At the DFT-r2SCAN level, F occupying the oxygen site in amorphous 3:2:1 In-Ga-Zn oxide (O site, originally CN = 3 with r(O–Ga) = 1.86, 1.95 Å and r(O–In) = 2.15 Å) (remark: a learned potential made the glass; not checked against measurements; one site in one model; includes a lasting rearrangement of the glass) shows a reaction energy for filling the oxygen vacancy with ½F2 (charge state 0 → +1, Fermi level at the CBM, negative if favorable) of -5.35 eV and a reaction energy for filling the oxygen vacancy with ½F2 (charge state +2 → +1, Fermi level at the CBM, negative if favorable) of -4.48 eV. According to DFT-r2SCAN, F occupying the oxygen site in amorphous 4:2:3 In-Ga-Zn oxide (mean of the values at the individual sites) (remark: a learned potential made the glass; not checked against measurements; the sites that gave a value needn't be typical) has a reaction energy for filling the oxygen vacancy with ½F2 (charge state +2 → +1, Fermi level at the CBM, negative if favorable) of -4.34 eV. According to DFT-r2SCAN, Cl on O's site in amorphous In-Zn oxide (In:Zn = 1:1) (at an O site originally bonded to Zn at 1.97 Å, In at 2.17 Å, In at 2.17 Å, In at 2.22 Å) (remark: a learned potential made the glass; not checked against measurements; one site in one model) has a reaction energy for filling the oxygen vacancy with ½Cl2 (charge state 0 → +1, Fermi level at the CBM, negative if favorable) of -2.56 eV and a reaction energy for filling the oxygen vacancy with ½Cl2 (charge state +2 → +1, Fermi level at the CBM, negative if favorable) of -1.73 eV. At the DD-PBE0 level, chlorine substituting for oxygen in amorphous indium gallium oxide with In:Ga = 3:1 (mean of the values at the individual sites) (remark: a learned potential made the glass; not checked against measurements) shows a reaction energy for filling the oxygen vacancy with ½Cl2 (charge state +2 → +1, Fermi level at the CBM, negative if favorable) of -1.25 eV. At the DD-PBE0 level, F on O's site in amorphous Ga2O3 (at an O site originally bonded to Ga at 1.81 Å, Ga at 1.89 Å, Ga at 1.90 Å) (remark: a learned potential made the glass; not checked against measurements; one site in one model) shows a reaction energy for filling the oxygen vacancy with ½F2 (charge state 0 → +1, Fermi level at the CBM, negative if favorable) of -2.80 eV and a reaction energy for filling the oxygen vacancy with ½F2 (charge state +2 → +1, Fermi level at the CBM, negative if favorable) of -6.93 eV. At the HSE06 (relaxed in HSE06) level, fluorine substituting for oxygen in amorphous indium zinc oxide with In:Zn = 1:3 (on the O site with neighbors In (2.08 Å), In (2.11 Å), Zn (2.15 Å) and In (2.35 Å) in the pristine host) (remark: a learned potential made the glass; not checked against measurements; one site in one model) shows a reaction energy for filling the oxygen vacancy with ½F2 (charge state 0 → +1, Fermi level at the CBM, negative if favorable) of -3.96 eV and a reaction energy for filling the oxygen vacancy with ½F2 (charge state +2 → +1, Fermi level at the CBM, negative if favorable) of -3.47 eV. According to DD-PBE0, N occupying the oxygen site in amorphous 3:1:2 In-Ga-Zn oxide (at an O site with original In–O bond lengths of 2.07, 2.13 and 2.15 Å) (remark: a learned potential made the glass; not checked against measurements, and a related check on crystals missed; one site in one model) has a reaction energy for filling the oxygen vacancy with ½N2 (charge state 0 → -1, Fermi level at the CBM, negative if favorable) of 1.18 eV and a reaction energy for filling the oxygen vacancy with ½N2 (charge state +2 → -1, Fermi level at the CBM, negative if favorable) of 1.56 eV. At the HISS level, Cl on O's site in amorphous InGaZnO4 (cooled at 270 K/ps) (at an O site originally bonded to Ga at 1.84 Å, Zn at 2.05 Å, In at 2.14 Å, Zn at 2.18 Å) (remark: a learned potential made the glass; not checked against measurements; one site in one model) shows a reaction energy for filling the oxygen vacancy with ½Cl2 (charge state 0 → +1, Fermi level at the CBM, negative if favorable) of -1.33 eV and a reaction energy for filling the oxygen vacancy with ½Cl2 (charge state +2 → +1, Fermi level at the CBM, negative if favorable) of -3.05 eV. At the HISS level, Cl occupying the oxygen site in amorphous 3:1:1 In-Ga-Zn oxide (O site, originally CN = 3 with r(O–Ga) = 1.85, 1.95 Å and r(O–In) = 2.16 Å) (remark: a learned potential made the glass; not checked against measurements; one site in one model) shows a reaction energy for filling the oxygen vacancy with ½Cl2 (charge state 0 → +1, Fermi level at the CBM, negative if favorable) of -2.94 eV and a reaction energy for filling the oxygen vacancy with ½Cl2 (charge state +2 → +1, Fermi level at the CBM, negative if favorable) of -0.89 eV. At the DFT-HSE06 level, N on O's site in amorphous In-Ga-Zn oxide (In:Ga:Zn = 2:1:3) (at an O site originally bonded to Zn at 1.98 Å, Zn at 2.02 Å, In at 2.07 Å, In at 2.23 Å) (remark: a learned potential made the glass; not checked against measurements, and a related check on crystals missed; one site in one model) shows a reaction energy for filling the oxygen vacancy with ½N2 (charge state 0 → -1, Fermi level at the CBM, negative if favorable) of 0.73 eV and a reaction energy for filling the oxygen vacancy with ½N2 (charge state +2 → -1, Fermi level at the CBM, negative if favorable) of -0.49 eV. According to DFT-r2SCAN, F occupying the oxygen site in amorphous 10:1:1 In-Ga-Zn oxide (site: O, original coordination: 4 In (2.11, 2.18, 2.20, 2.44 Å)) (remark: a learned potential made the glass; not checked against measurements; one site in one model) has a reaction energy for filling the oxygen vacancy with ½F2 (charge state 0 → +1, Fermi level at the CBM, negative if favorable) of -5.27 eV and a reaction energy for filling the oxygen vacancy with ½F2 (charge state +2 → +1, Fermi level at the CBM, negative if favorable) of -4.36 eV. According to HISS, fluorine substituting for oxygen in amorphous gallium zinc oxide with Ga:Zn = 1:2 (O site, originally CN = 3 with r(O–Ga) = 1.86, 1.87 Å and r(O–Zn) = 2.00 Å) (remark: a learned potential made the glass; not checked against measurements; one site in one model) has a reaction energy for filling the oxygen vacancy with ½F2 (charge state 0 → +1, Fermi level at the CBM, negative if favorable) of -3.82 eV and a reaction energy for filling the oxygen vacancy with ½F2 (charge state +2 → +1, Fermi level at the CBM, negative if favorable) of -5.16 eV. According to DFT-HSE06, N occupying the oxygen site in amorphous 1:4:1 In-Ga-Zn oxide (at an O site with original Ga–O bond lengths of 1.85, 1.91 and 2.01 Å) (remark: a learned potential made the glass; not checked against measurements, and a related check on crystals missed; one site in one model) has a reaction energy for filling the oxygen vacancy with ½N2 (charge state 0 → -1, Fermi level at the CBM, negative if favorable) of -0.27 eV and a reaction energy for filling the oxygen vacancy with ½N2 (charge state +2 → -1, Fermi level at the CBM, negative if favorable) of -0.30 eV. At the HISS level, F occupying the oxygen site in amorphous 1:2:1 In-Ga-Zn oxide (O site, originally CN = 3 with r(O–Zn) = 1.87, 1.91 Å and r(O–In) = 1.99 Å) (remark: a learned potential made the glass; not checked against measurements; one site in one model) shows a reaction energy for filling the oxygen vacancy with ½F2 (charge state 0 → +1, Fermi level at the CBM, negative if favorable) of -3.53 eV and a reaction energy for filling the oxygen vacancy with ½F2 (charge state +2 → +1, Fermi level at the CBM, negative if favorable) of -5.30 eV. At the DD-PBE0 level, fluorine substituting for oxygen in amorphous indium gallium oxide with In:Ga = 1:1 (O site, originally CN = 3 with r(O–Ga) = 1.84, 1.84 Å and r(O–In) = 2.18 Å) (remark: a learned potential made the glass; not checked against measurements; one site in one model) shows a reaction energy for filling the oxygen vacancy with ½F2 (charge state 0 → +1, Fermi level at the CBM, negative if favorable) of -3.97 eV and a reaction energy for filling the oxygen vacancy with ½F2 (charge state +2 → +1, Fermi level at the CBM, negative if favorable) of -4.41 eV. At the DFT-HSE06 level, nitrogen substituting for oxygen in amorphous indium gallium oxide with In:Ga = 1:5 (at an O site with original Ga–O bond lengths of 1.80, 1.85 and 1.95 Å) (remark: a learned potential made the glass; not checked against measurements, and a related check on crystals missed; one site in one model) shows a reaction energy for filling the oxygen vacancy with ½N2 (charge state 0 → -1, Fermi level at the CBM, negative if favorable) of 0.30 eV and a reaction energy for filling the oxygen vacancy with ½N2 (charge state +2 → -1, Fermi level at the CBM, negative if favorable) of -1.65 eV. At the DFT-HSE06 level, nitrogen substituting for oxygen in amorphous gallium zinc oxide with Ga:Zn = 2:1 (where the removed O had bonds to Ga (1.94 and 2.13 Å) and Zn (1.97 and 1.98 Å)) (remark: a learned potential made the glass; not checked against measurements, and a related check on crystals missed; one site in one model) shows a reaction energy for filling the oxygen vacancy with ½N2 (charge state 0 → -1, Fermi level at the CBM, negative if favorable) of -1.24 eV and a reaction energy for filling the oxygen vacancy with ½N2 (charge state +2 → -1, Fermi level at the CBM, negative if favorable) of -1.99 eV. According to HSE06 (relaxed in HSE06), F on O's site in amorphous Ga-Zn oxide (Ga:Zn = 5:1) (at an O site originally bonded to Ga at 1.84 Å, Ga at 1.92 Å, Ga at 1.96 Å) (remark: a learned potential made the glass; not checked against measurements; one site in one model) has a reaction energy for filling the oxygen vacancy with ½F2 (charge state 0 → +1, Fermi level at the CBM, negative if favorable) of -4.27 eV and a reaction energy for filling the oxygen vacancy with ½F2 (charge state +2 → +1, Fermi level at the CBM, negative if favorable) of -4.61 eV. According to DD-PBE0, nitrogen substituting for oxygen in amorphous gallium zinc oxide with Ga:Zn = 1:1 (oxygen position formerly bound to one gallium (1.89 Å) and three zinc atoms (1.94, 1.97, 2.05 Å)) (remark: a learned potential made the glass; not checked against measurements, and a related check on crystals missed; one site in one model) has a reaction energy for filling the oxygen vacancy with ½N2 (charge state 0 → -1, Fermi level at the CBM, negative if favorable) of -1.20 eV and a reaction energy for filling the oxygen vacancy with ½N2 (charge state +2 → -1, Fermi level at the CBM, negative if favorable) of -4.13 eV. According to DFT-HSE06, fluorine substituting for oxygen in amorphous indium gallium oxide with In:Ga = 1:2 (at an O site with original Ga–O bond lengths of 1.87, 1.88 and 2.04 Å) (remark: a learned potential made the glass; not checked against measurements; one site in one model) has a reaction energy for filling the oxygen vacancy with ½F2 (charge state 0 → +1, Fermi level at the CBM, negative if favorable) of -4.47 eV and a reaction energy for filling the oxygen vacancy with ½F2 (charge state +2 → +1, Fermi level at the CBM, negative if favorable) of -4.19 eV. At the HISS level, N occupying the oxygen site in amorphous 2:3:1 In-Ga-Zn oxide (O position, pre-defect bond distances (Å): 1.91 (Ga), 1.95 (Zn), 1.98 (Zn), 2.20 (In)) (remark: a learned potential made the glass; not checked against measurements, and a related check on crystals missed; one site in one model) shows a reaction energy for filling the oxygen vacancy with ½N2 (charge state 0 → -1, Fermi level at the CBM, negative if favorable) of -0.69 eV and a reaction energy for filling the oxygen vacancy with ½N2 (charge state +2 → -1, Fermi level at the CBM, negative if favorable) of -2.82 eV. According to DD-PBE0, Cl occupying the oxygen site in amorphous 2:1:2 In-Ga-Zn oxide (O position, pre-defect bond distances (Å): 1.94 (Ga), 1.98 (Zn), 1.99 (Zn), 2.22 (In)) (remark: a learned potential made the glass; not checked against measurements; one site in one model) has a reaction energy for filling the oxygen vacancy with ½Cl2 (charge state 0 → +1, Fermi level at the CBM, negative if favorable) of -1.86 eV and a reaction energy for filling the oxygen vacancy with ½Cl2 (charge state +2 → +1, Fermi level at the CBM, negative if favorable) of -2.71 eV. According to HISS, Cl on O's site in amorphous In-Ga-Zn oxide (In:Ga:Zn = 2:1:1) (mean over sites) (remark: a learned potential made the glass; not checked against measurements) has a reaction energy for filling the oxygen vacancy with ½Cl2 (charge state 0 → +1, Fermi level at the CBM, negative if favorable) of -1.61 eV and a reaction energy for filling the oxygen vacancy with ½Cl2 (charge state +2 → +1, Fermi level at the CBM, negative if favorable) of -2.49 eV. At the HSE06 (relaxed in HSE06) level, N occupying the oxygen site in amorphous 1:1:2 In-Ga-Zn oxide (oxygen site, nearest neighbors in the defect-free cell: Ga 1.90 Å, Zn 2.08 Å, In 2.09 Å, Zn 2.25 Å) (remark: a learned potential made the glass; not checked against measurements, and a related check on crystals missed; one site in one model) shows a reaction energy for filling the oxygen vacancy with ½N2 (charge state 0 → -1, Fermi level at the CBM, negative if favorable) of 0.04 eV and a reaction energy for filling the oxygen vacancy with ½N2 (charge state +2 → -1, Fermi level at the CBM, negative if favorable) of -0.23 eV. According to HISS, N occupying the oxygen site in amorphous 1:3:2 In-Ga-Zn oxide (O site, originally CN = 3 with r(O–Ga) = 1.82, 1.88 Å and r(O–Zn) = 1.94 Å) (remark: a learned potential made the glass; not checked against measurements, and a related check on crystals missed; one site in one model) has a reaction energy for filling the oxygen vacancy with ½N2 (charge state 0 → -1, Fermi level at the CBM, negative if favorable) of -0.39 eV and a reaction energy for filling the oxygen vacancy with ½N2 (charge state +2 → -1, Fermi level at the CBM, negative if favorable) of -2.66 eV. According to HISS, F on O's site in amorphous In-Zn oxide (In:Zn = 2:1) (at an O site originally bonded to In at 2.10 Å, In at 2.18 Å, In at 2.26 Å, In at 2.26 Å) (remark: a learned potential made the glass; not checked against measurements; one site in one model) has a reaction energy for filling the oxygen vacancy with ½F2 (charge state 0 → +1, Fermi level at the CBM, negative if favorable) of -4.91 eV and a reaction energy for filling the oxygen vacancy with ½F2 (charge state +2 → +1, Fermi level at the CBM, negative if favorable) of -4.85 eV. At the DFT-r2SCAN level, N occupying the oxygen site in amorphous 1:1:4 In-Ga-Zn oxide (where the host O had one 1.82 Å bond to Ga and two bonds to Zn of 1.89 and 1.92 Å) (remark: a learned potential made the glass; not checked against measurements, and a related check on crystals missed; one site in one model; in a larger cell the conduction band may take its electrons) shows a reaction energy for filling the oxygen vacancy with ½N2 (charge state 0 → -1, Fermi level at the CBM, negative if favorable) of 0.78 eV and a reaction energy for filling the oxygen vacancy with ½N2 (charge state +2 → -1, Fermi level at the CBM, negative if favorable) of 0.64 eV.